Computed values

Randomly placed As atoms on Cu sites in Cu [Fm-3m] (12.0 per 100 lattice sites, atoms at rest, averaged over directions) was studied in PBEsol + Kubo-Greenwood, where its residual electrical resistivity equals 56.3 micro-ohm cm and its residual electrical resistivity normalized by defect concentration equals 4.7 μΩ cm per % of sites.
Randomly distributed Sn_Ta substitutional defects in cubic Ta [Im-3m, cubic] (12.0 per 100 lattice sites, atoms at rest, averaged over directions) was studied in LDA + Kubo-Greenwood on PBEsol geometries, where its residual electrical resistivity equals 77.2 micro-ohm cm and its residual electrical resistivity normalized by defect concentration equals 6.4 μΩ cm per % of sites.
Randomly placed F atoms on Ru sites in RuAl [Pm-3m] (6.1 per 100 lattice sites, or 12% of the Ru sites, atoms at rest, averaged over directions) was studied in LDA + Kubo-Greenwood on PBEsol geometries (remark: many defects may have changed form on relaxing; not fully relaxed), where its residual electrical resistivity equals 75.8 micro-ohm cm and its residual electrical resistivity normalized by defect concentration equals 12 μΩ cm per % of sites.